* RuScAl2O6 (R3): SevenNet-0 (machine-learned potential) bulk elastic modulus 176 GPa
* InGa3As4 (Amm2), +1.5% biaxial strain in the (001) plane: PBEsol wavenumber of the lowest-lying optical phonon at the Brillouin zone centre (negative if imaginary) 45.62 1/cm
* YTaO4 (I-4m2), +0.8% biaxial strain in the (001) plane: r²SCAN unit cell dimension a 4.026 angstrom, unit-cell parameter c 10.99 angstrom, D_calc 6.226 g/cm^3, ⟨dNN⟩ 2.019 angstrom, shortest Y–X distance (X in the first shell) 2.160 angstrom, distance from Y to its farthest first-shell neighbor 2.160 angstrom; vs observed: unstrained YTaO4 (phase not stated): density = 7.5 g/cm³ (Nb-activated phosphor)
* InGa2P3 (Cm), +2.25% uniaxial strain along [100]: HSE06@PBE computed minimum direct band gap 1.866 eV
* TiMoCoAl5 (P4/mmm), +1.5% uniaxial strain along [100]: PBE atomic volume 14.7 Å^3/atom
* CdZrO3 (R3c), +1.5% uniaxial strain along [1-100]: PBEsol atomic volume 12.9 Å^3/atom
* ScGa2AlO6 (Cm), -1.5% biaxial strain in the (100) plane: LAK (remark: doubtful) hole effective mass mh* harmonically averaged over directions 2.423 mₑ
* Pb3GeS4 (P4/mmm): LDA atomic volume 23.1 Å^3/atom
* Al2BAs3 (P3m1): r²SCAN computed minimum direct band gap 0.498 eV
* TaNb2AsO10 (Pm), at 4 GPa: GLLB-SC computed minimum direct band gap 2.356 eV
* ZrSeTe, two-dimensional crystal: PW91 (remark: doubtful) CBM depth below vacuum 5.28 eV
* PbHfN2 (P3m1), on the lattice of PbTiN2: PBE+D3(BJ) ⟨dNN⟩ 2.087 angstrom, average of the 4 shortest interatomic distances from the Hf site 2.022 angstrom
* In4P3As (Amm2): r²SCAN hole effective mass mh* harmonically averaged over directions 0.131 mₑ
* Sr3ZnFe2O6 (P4/mmm): HSE06 maximum local spin moment 3.408 Bohr magnetons
* In4Al2B2Sb3As5 (P1): PBEsol atomic volume 25.5 Å^3/atom
* GaAl5Sb3As3 (Pm), +0.5% uniaxial strain along [001]: PBEsol atomic volume 26.0 Å^3/atom